{"compound": "ThCoPb", "space_group": "P-62m", "method": "DFT (r2SCAN)", "lattice parameter a [angstrom]": 7.499, "lattice constant c [angstrom]": 4.051, "calculated density [g/cm3]": 12.58, "mean nearest-neighbour distance [angstrom]": 2.881}
{"compound": "Gd10RhCd3", "space_group": "P63/mmc", "method": "PBE+U", "lattice parameter a [angstrom]": 9.779, "lattice constant c [angstrom]": 9.962}
{"compound": "HfZrSe4", "space_group": "I-4m2, #119", "system": "+1.5% uniaxial strain along [001]", "method": "HSEsol", "remark": "doubtful: the step to a band edge, which was taken from another method's bands, may not hold here", "computed electronic band gap [eV]": 0.4}
{"compound": "Sc2InN3", "space_group": "P-3m1", "method": "DFT (PBE)", "computed electronic band gap [eV]": 1.0}